Computed values

HSE06 ΔSCF on r2SCAN+rVV10 geometries gives a W atom (in Cl5W; bonded to 5 Cl, and to O of the surface) of reacted WCl6 (split into Cl5W (on O and Zr) and Cl (on Zr)) on clean monoclinic ZrO2(-111) surface (0.75 nm⁻² coverage) (remark: not checked against measurements; other products may be lower; less sure, as electrons probably drifted into a level that the hole pulls down; less sure for a transition metal in a compound) a W 4f7/2 core-level shift with respect to W bound to 6 Cl atoms in gaseous WCl6 of -1.71 eV.